Computed values

Q: What does TASK give for AsBSi2 (110) (space group I-42d) (3.6 Å film)?
A: The conduction band minimum below the vacuum level is 4.28 eV.

Task: estimate the HSE06 hybrid DFT result for a slab cut parallel to the (110) plane of BaPdTe (about 11 Å thick (on the ordered crystal's own axes)).
Answer: conduction band minimum below the vacuum level 2.60 eV

Task: estimate the r2SCAN meta-GGA result for Ge3Sn2Te5 (010) (space group Cm) (6.4 Å film).
Answer: conduction band minimum below the vacuum level 4.23 eV

Task: estimate the r2SCAN meta-GGA result for O4ScV (010) (space group P2/c) (15.6 Å film).
Answer: conduction band minimum below the vacuum level 5.52 eV

Task: estimate the HSEsol result for a freestanding sheet of GaIn2Se2Te (remark: doubtful).
Answer: conduction band minimum below the vacuum level 3.89 eV

Task: estimate the HSEsol result for a slab cut parallel to the (010) plane of As2Ga3P (about 10 Å thick ({10-10} on the underlying hexagonal axes)).
Answer: conduction band minimum below the vacuum level 3.73 eV

Task: estimate the SG4 result for AsCdNa (001) (space group Pnma) (8.0 Å film).
Answer: conduction band minimum below the vacuum level 2.81 eV

Q: What does SOGGA give for the (11-20) surface of TlNiGaF6 (space group P312) (10.4 Å film)?
A: The conduction band minimum below the vacuum level is 5.15 eV.